{"formula": "reaction Rh(hfac)(CO)2* → Rh(CO)2* + hfac* on Rh(111) precovered with 11.4 Al per nm²", "case": "1.57 nm² cell, hfac: hexafluoroacetylacetonate", "xc": "harmonic transition-state theory on optB88-vdW//rev-vdW-DF2", "remark": "the same calculation in rev-vdW-DF2 missed its lab check on clean surfaces' barriers; the layer has a lower arrangement that the search missed; the surface itself rearranges; the search may have missed a lower arrangement of the layer; may be too fast, as any rise to the separated fragments isn't counted", "base-10 logarithm of the reactive sticking coefficient at 300 °C": 0.0}